Computed values

Q: What does r²SCAN give for trigonal KY(SO4)2 in P-3?
A: The principal EFG component Vzz at the S site is -3.39 ×10²¹ V/m², the (Vxx − Vyy)/Vzz at the S site is 0.00, the size of the S NMR quadrupolar coupling CQ is 5.69 MHz and the highest ν_NQR(S) is 2.84 MHz.

Q: What does r2SCAN+rVV10 give for Tc3Se4I in P21/c?
A: The principal EFG component Vzz at the I site is -51.5 ×10²¹ V/m², the (Vxx − Vyy)/Vzz at the I site is 0.94, the size of the I NMR quadrupolar coupling CQ is 856 MHz and the highest ν_NQR(I) is 229 MHz.

Q: What does r²SCAN give for Chevrel MgMo6S8?
A: The principal EFG component Vzz at the Mg site is -3.99 ×10²¹ V/m², the (Vxx − Vyy)/Vzz at the Mg site is 0.00, the size of the Mg NMR quadrupolar coupling CQ is 19.2 MHz, the highest ν_NQR(Mg) is 5.76 MHz, the principal EFG component Vzz at the Mo site is 3.01 ×10²¹ V/m² and the (Vxx − Vyy)/Vzz at the Mo site is 0.22.

Task: estimate the r2SCAN+rVV10 result for orthorhombic cesium lanthanum iodide CsLaI4 in Cmc2_1.
Answer: principal EFG component Vzz at the Cs site 3.95 ×10²¹ V/m², (Vxx − Vyy)/Vzz at the Cs site 0.48, size of the Cs NMR quadrupolar coupling CQ 0.328 MHz, highest ν_NQR(Cs) 0.069 MHz, principal EFG component Vzz at the La site 6.63 ×10²¹ V/m² and (Vxx − Vyy)/Vzz at the La site 0.33

Q: What does r²SCAN give for La2FeZnN in P4/mmm?
A: The principal EFG component Vzz at the Zn site is 0.30 ×10²¹ V/m², the (Vxx − Vyy)/Vzz at the Zn site is 0.00, the size of the Zn NMR quadrupolar coupling CQ is 0.872 MHz, the highest ν_NQR(Zn) is 0.262 MHz, the principal EFG component Vzz at the N site is -0.57 ×10²¹ V/m² and the (Vxx − Vyy)/Vzz at the N site is 0.00.

Q: What does r²SCAN give for LiZrSbS4 in Imma?
A: The principal EFG component Vzz at the Li site is -0.023 ×10²¹ V/m², the (Vxx − Vyy)/Vzz at the Li site is 0.33, the size of the Li NMR quadrupolar coupling CQ is 0.022 MHz, the highest ν_NQR(Li) is 0.011 MHz, the principal EFG component Vzz at the Zr site is -3.62 ×10²¹ V/m² and the (Vxx − Vyy)/Vzz at the Zr site is 0.02.

Task: estimate the r²SCAN result for tetragonal zinc gold oxide ZnAu2O4 in I4_1/amd.
Answer: principal EFG component Vzz at the Zn site 1.10 ×10²¹ V/m², (Vxx − Vyy)/Vzz at the Zn site 0.00, size of the Zn NMR quadrupolar coupling CQ 3.25 MHz, highest ν_NQR(Zn) 0.975 MHz, principal EFG component Vzz at the O site -16.1 ×10²¹ V/m² and (Vxx − Vyy)/Vzz at the O site 0.04

Q: What does r²SCAN give for orthorhombic YMn2GeN in Cmcm?
A: The principal EFG component Vzz at the Ge site is -4.53 ×10²¹ V/m², the (Vxx − Vyy)/Vzz at the Ge site is 0.35, the size of the Ge NMR quadrupolar coupling CQ is 21.5 MHz, the highest ν_NQR(Ge) is 3.54 MHz, the principal EFG component Vzz at the N site is -1.98 ×10²¹ V/m² and the (Vxx − Vyy)/Vzz at the N site is 0.29.

Q: What does r2SCAN+U+rVV10 give for monoclinic gold titanium fluoride AuTiF6 in C2/m?
A: The principal EFG component Vzz at the Ti site is -8.20 ×10²¹ V/m², the (Vxx − Vyy)/Vzz at the Ti site is 0.01, the size of the Ti NMR quadrupolar coupling CQ is 49.0 MHz and the highest ν_NQR(Ti) is 10.5 MHz.

Task: estimate the r²SCAN result for rhombohedral yttrium magnesium titanium sulfide YMg2Ti3S8 in R-3m.
Answer: principal EFG component Vzz at the Ti site 5.05 ×10²¹ V/m², (Vxx − Vyy)/Vzz at the Ti site 0.39, size of the Ti NMR quadrupolar coupling CQ 30.2 MHz and highest ν_NQR(Ti) 6.36 MHz

Q: What does r2SCAN+rVV10 give for monoclinic CuPS4 in C2/c?
A: The principal EFG component Vzz at the Cu site is -6.93 ×10²¹ V/m², the (Vxx − Vyy)/Vzz at the Cu site is 0.17, the size of the Cu NMR quadrupolar coupling CQ is 36.8 MHz, the highest ν_NQR(Cu) is 18.5 MHz, the principal EFG component Vzz at the P site is -0.74 ×10²¹ V/m² and the (Vxx − Vyy)/Vzz at the P site is 0.39.

Task: estimate the r²SCAN result for tetragonal YGa2Sn intermetallic in P4/mmm.
Answer: principal EFG component Vzz at the Sn site 16.1 ×10²¹ V/m² and (Vxx − Vyy)/Vzz at the Sn site 0.00